With DFT (r2SCAN), we obtain for Cl in place of an interfacial Al atom in the RuAl(110)/Ti(0001) coincidence cell (solute coverage 1 atom per 1.26 nm², 10:18 coincidence cell, 5.3° rotation, Ti strained -2.2% and -4.2%) (remark: not checked against measurements; an idealized interface, with no sites tried inside the Ti) an energy change on moving the solute from a substitutional site in bulk RuAl to the most stable segregation site of -1.23 eV. Calculations on SiH₂OH(a) → SiHOH(a) + H(a) on the Ru(10-11) facet with optB88-vdW//rev-vdW-DF2 (remark: not checked against measurements) yield a surface reaction energy ΔE, each adsorbate in its own cell of -0.32 eV. Calculations on a free-standing (0001) film of 9 cation layers cut from layered hexagonal (P63/mmc) AlN (pristine surface, indexed using lattice parameters 3.3, 3.3 and 4.1 Å) with r2SCAN+rVV10 (remark: not checked against measurements) yield an average cation Bader charge in cation layer 1 from the surface (averaged over both surfaces) of 2.41 e, an average cation Bader charge in cation layer 2 from the surface (averaged over both surfaces) of 2.45 e, an average cation Bader charge in cation layer 3 from the surface (averaged over both surfaces) of 2.45 e, an average cation Bader charge in cation layer 4 from the surface (averaged over both surfaces) of 2.45 e and an average cation Bader charge in cation layer 5 from the surface (averaged over both surfaces) of 2.45 e. With ωB97M-V//ωB97X-D3(BJ), we obtain for the gas-phase dissociation Cu(OiPr) → Cu + OiPr (remark: not checked against measurements) a BDE(0 K) of 2.63 eV.